Calculated properties

## CuAu-type GaInAs$_{2}$, (H$_{i}$–Si$_{In}$) defect complex, 0 charge state, (001) monolayer superlattice of In and Ga planes approximating the largely random alloy
r2SCAN results
remark: such values missed their lab check, which had only other elements; one k-point can split like atoms by about 0.3 eV
In 3d initial-state CLS (binding-energy scale, perfect-crystal reference) of one atom at a distance of 3.1 Å from the defect centre: -0.03 eV
initial-state Ga 2p BE shift vs. the perfect crystal (avg. of 2 atoms, 3.1 Å from defect center): 0.02 eV
initial-state Ga 2p BE shift vs. the perfect crystal (avg. of 4 atoms, 4.4 Å from defect center): 0.07 eV
initial-state In 3d BE shift vs. the perfect crystal (avg. of 2 atoms, 4.4 Å from defect center): 0.07 eV